Crystal, System, Method, Remark, Result
"substrate-free Hf0.5Zr0.5O2 film with a thickness of 4 cation layers, cut parallel to the (101) plane of the polar Pca21 crystal", "polar axis c, Hf and Zr in alternate planes, with 3 H2O taken up on each face and 1 × (H⁺ taken off on the positive face and H⁺ added on the negative face) per 37 Å² cell", PBEsol on r2SCAN+rVV10 geometries, not checked against measurements; sensitive to the arrangement of H, vacuum level step across the film (positive-polarization side minus negative-polarization side) 1.01 eV
gas-phase dissociative electron attachment e⁻ + Si(allyl)H3 → Si(allyl)H2 + H⁻, -, CCSD(T)//ωB97X-D3(BJ), not checked against measurements, 0 K thermochemical threshold energy 3.30 eV
amorphous In-Ga-Zn oxide (In:Ga:Zn = 10:1:1), "O atom (neighbours In at 2.17 Å (which has 6 O), In at 2.23 Å (5 O), In at 2.23 Å (5 O), In at 2.27 Å (6 O)), defect-free, quenched sample 4", LAK ΔSCF on r2SCAN geometries, not checked against measurements; a learned potential made the glass, O 1s core-level binding energy shift relative to the O average in the defect-free film -0.48 eV
*CH2N → *CH2 + *N over Mo(111), -, harmonic transition-state theory on RPBE//rev-vdW-DF2, -, "log10 of the forward rate constant in s⁻¹ at 200 °C 5.1; log10 of the forward rate constant in s⁻¹ at 300 °C 6.6; log10 of the forward rate constant in s⁻¹ at 400 °C 7.6; log10 kb (s⁻¹ per site, unit coverages) at 300 °C 0.8"